First-principles data

Within DFT-r2SCAN, HfO₂ + 25 at.% Zr (cation basis), orthorhombic Pbca, antipolar (stress-free, one quasi-random Hf24Zr8O64 cell) (remark: not checked against measurements) is found to have an energy relative to the polar Pca21 phase of -14.5 meV per formula unit.
monoclinic (P21/c) Hf0.5Zr0.5O2 with Mg on 6.25% of the cation sites and compensating vacancies on 3.12% of the O sites (stress-free, one quasi-random Hf15Zr15Mg2O62 cell) was studied in HSE06 on r2SCAN+rVV10 geometries (remark: not checked against measurements), where its energy relative to the polar Pca21 phase equals -66.2 meV per formula unit.
monoclinic (P21/c) ZrO2 with Si on 3.12% of the cation sites (stress-free, one quasi-random Zr31SiO64 cell) was studied in DFT-PBEsol (remark: not checked against measurements), where its energy relative to the polar Pca21 phase equals -49.8 meV per formula unit.
the antipolar Pbca phase of HfO₂ with 3.12% cation-site Al and 1.56% anion-site F substitution (stress-free, one quasi-random Hf31AlO63F cell) was studied in r2SCAN+rVV10 (remark: not checked against measurements), where its energy relative to the polar Pca21 phase equals -10.0 meV per formula unit.
orthorhombic HfO₂ (Pbcn, nonpolar) doped with 3.12 cation% Y and 1.56 anion% F (stress-free, one quasi-random Hf31YO63F cell) was studied in r2SCAN+rVV10 (remark: not checked against measurements), where its energy relative to the polar Pca21 phase equals 72.5 meV per formula unit.
antipolar orthorhombic (Pbca) HfO₂ with Sc on 6.25% of cation sites, compensating vacancies on 1.56% and uncompensated vacancies on 1.56% of O sites (stress-free, one quasi-random Hf30Sc2O62 cell) was studied in r2SCAN+rVV10 (remark: not checked against measurements), where its energy relative to the polar Pca21 phase equals -14.0 meV per formula unit.
monoclinic (P21/c) Hf0.5Zr0.5O2 with Al on 3.12% of the cation sites and Ta on 3.12% of the cation sites (stress-free, one quasi-random Hf15Zr15AlTaO64 cell) was studied in HSE06 on r2SCAN+rVV10 geometries (remark: not checked against measurements), where its energy relative to the polar Pca21 phase equals -67.7 meV per formula unit.
Within r2SCAN+rVV10, antipolar HfO₂ (orthorhombic, Pbca, No. 61) with an overall Ce cation-site occupancy of 12.5% and dopants filling consecutive cation planes in sequence parallel to the polar phase's ac plane (stress-free, Hf28Ce4O64 cell) (remark: not checked against measurements) is found to have an energy relative to the polar Pca21 phase of -12.0 meV per formula unit.
Within r2SCAN+rVV10, Si-doped orthorhombic Pbcn Hf₀.₅Zr₀.₅O₂ with 3.12% of cation sites doped (stress-free, one quasi-random Zr16Hf15SiO64 cell) (remark: not checked against measurements) is found to have an energy relative to the polar Pca21 phase of 69.4 meV per formula unit.
tetragonal (P42/nmc) HfO2 with Cd on 3.12% of the cation sites and compensating vacancies on 1.56% of the O sites (stress-free, one quasi-random Hf31CdO63 cell) was studied in DFT (LDA) (remark: the same calculation in r2SCAN+rVV10 missed its lab check), where its energy relative to the polar Pca21 phase equals 50.8 meV per formula unit.
Within r2SCAN+rVV10, tetragonal (P42/nmc) Hf0.5Zr0.5O2 with Te on 6.25% of the cation sites (stress-free, one quasi-random Hf15Zr15Te2O64 cell) (remark: this method missed its lab check) is found to have an energy relative to the polar Pca21 phase of 69.3 meV per formula unit.
Within r2SCAN+rVV10, antipolar orthorhombic (Pbca) ZrO2 with Gd on 12.5% of the cation sites and Ta on 12.5% of the cation sites (stress-free, one quasi-random Zr24Gd4Ta4O64 cell) (remark: not checked against measurements) is found to have an energy relative to the polar Pca21 phase of -11.0 meV per formula unit.
Within r2SCAN+rVV10, carbon-doped ZrO₂, monoclinic P21/c polymorph, 3.12% cation-site doping (stress-free, one quasi-random Zr31CO64 cell) (remark: not checked against measurements) is found to have an energy relative to the polar Pca21 phase of -35.7 meV per formula unit.
non-polar orthorhombic (Pbcn) Hf0.5Zr0.5O2 with Sb on 12.5% of the cation sites and compensating vacancies on 3.12% of the O sites (stress-free, one quasi-random Hf14Zr14Sb4O62 cell) was studied in DFT-PBEsol (remark: not checked against measurements), where its energy relative to the polar Pca21 phase equals 58.6 meV per formula unit.
Cd-doped tetragonal (P42/nmc) ZrO₂ with Cd on 3.12% of cation sites and compensating vacancies on 1.56% of O sites (stress-free, one quasi-random Zr31CdO63 cell) was studied in DFT-r2SCAN (remark: the same calculation in r2SCAN+rVV10 missed its lab check), where its energy relative to the polar Pca21 phase equals 21.5 meV per formula unit.
tin-doped tetragonal Hf₀.₅Zr₀.₅O₂ (P42/nmc) with 6.25% of cation sites taken by Sn and 3.12% of O sites empty without charge compensation (stress-free, one quasi-random Hf15Zr15Sn2O62 cell) was studied in DFT (LDA) (remark: the same calculation in r2SCAN+rVV10 missed its lab check), where its energy relative to the polar Pca21 phase equals 17.2 meV per formula unit.
Within HSE06 on r2SCAN+rVV10 geometries, P21/c-phase Hf₀.₂₅Zr₀.₇₅O₂ with an uncompensated oxygen-vacancy concentration of 4.69% of oxygen sites (stress-free, one quasi-random Zr24Hf8O61 cell) (remark: not checked against measurements) is found to have an energy relative to the polar Pca21 phase of -54.0 meV per formula unit.
monoclinic (P21/c) ZrO2 with Bi on 6.25% of the cation sites and compensating vacancies on 1.56% of the O sites (stress-free, one quasi-random Zr30Bi2O63 cell) was studied in DFT-PBEsol (remark: not checked against measurements), where its energy relative to the polar Pca21 phase equals -33.8 meV per formula unit.
Cr-doped tetragonal (P42/nmc) ZrO₂ with Cr on 6.25% of cation sites and compensating vacancies on 1.56% of O sites (stress-free, one quasi-random Zr30Cr2O63 cell) was studied in HSE06 on r2SCAN+rVV10 geometries (remark: the same calculation in r2SCAN+rVV10 missed its lab check), where its energy relative to the polar Pca21 phase equals 25.8 meV per formula unit.
Within r2SCAN+rVV10, P21/c monoclinic ZrO₂ with 6.25% Al and 3.12% Ge cation-site substitution and 1.56% compensating O-site vacancies (stress-free, one quasi-random Zr29Al2GeO63 cell) (remark: not checked against measurements; the polar phase is strongly distorted) is found to have an energy relative to the polar Pca21 phase of -18.4 meV per formula unit.
Within r2SCAN+rVV10, HfO₂ + 6.25 at.% Sn (cation basis), orthorhombic Pbca, antipolar (stress-free, one quasi-random Hf30Sn2O64 cell) (remark: not checked against measurements) is found to have an energy relative to the polar Pca21 phase of -18.5 meV per formula unit.
ytterbium-doped ZrO₂, antipolar orthorhombic phase (Pbca), 12.5% of cation sites doped, 3.12% of oxygen sites vacant as compensation (stress-free, one quasi-random Zr28Yb4O62 cell) was studied in r2SCAN+rVV10 (remark: not checked against measurements), where its energy relative to the polar Pca21 phase equals -10.8 meV per formula unit.
HfO₂:In,Ta (3.12 and 3.12 cat%, respectively) in the monoclinic P21/c phase (stress-free, one quasi-random Hf30InTaO64 cell) was studied in r2SCAN+rVV10 (remark: not checked against measurements), where its energy relative to the polar Pca21 phase equals -41.4 meV per formula unit.
tetragonal (P42/nmc) Hf₀.₇₅Zr₀.₂₅O₂ with uncompensated O vacancies on 1.56% of the O sites (stress-free, one quasi-random Hf24Zr8O63 cell) was studied in DFT-PBEsol (remark: the same calculation in r2SCAN+rVV10 missed its lab check), where its energy relative to the polar Pca21 phase equals 60.7 meV per formula unit.